Computed values

Compound  Symmetry  System  Functional  Result
ZrNb2N  P4/nmm  (100) surface, 4.9 Å film  LDA  near-Fermi-level density of states (DOS, window half-width ≈ 0.2 eV) 0.789 states/eV per atom
RuB2  Pmmn  Ga substituting for B, 6.25% Ga  vdW-DF-C09  near-Fermi-level density of states (DOS, window half-width ≈ 0.4 eV) 0.271 states/eV per atom
rhombohedral Ge5Si  R32, rhombohedral  neutral interstitial silicon (Si(i)), Ge-rich limit, 48-atom supercell  PBEsol  energy of formation 2.8 eV
orthorhombic BaLaSi2  Cmcm, orthorhombic  -  PBEsol  near-Fermi-level density of states (DOS, window half-width ≈ 0.2 eV) 0.704 states/eV per atom
AlB2N3  -  free-standing 2D crystal  HISS  computed largest spacing between adjacent energy levels near the Fermi level 5.401 eV; computed highest occupied to lowest unoccupied eigenvalue gap 5.401 eV
tetragonal Pd6AgBi  P4/mmm, tetragonal  neutral interstitial bismuth (Bi(i)), supercell size: 32 atoms  MVS  near-Fermi-level density of states (DOS, window half-width ≈ 0.4 eV) 0.477 states/eV per atom
InCl3  -  sheet  HSE03  computed largest spacing between adjacent energy levels near the Fermi level 5.122 eV; computed highest occupied to lowest unoccupied eigenvalue gap 5.122 eV
orthorhombic Cs2CaICl3  Immm, orthorhombic  -  PBEsol  m_e* 0.42 m_e